Calculations on TaNb2Mo5 (I4/mmm) ((001) biaxial strain, ε = -1%) with rev-vdW-DF2 yield a calculated band gap of 0.0 eV. With HSE06, we obtain for YScIn2N4 (C2/m) ((001) biaxial strain, ε = -1.2%) a calculated band gap of 3.0 eV. Calculations on Zr2SSe2Te (Pm) (+0.8% uniaxial deformation along [001]) with HSE06+D3(BJ) (remark: doubtful: the gap is so narrow that the bands may be crossed or inverted) yield a calculated band gap of 0.1 eV. With DSH, we obtain for Al3PAs2 (P3m1) (+1% uniaxial deformation along [1-100]) a calculated band gap of 2.2 eV.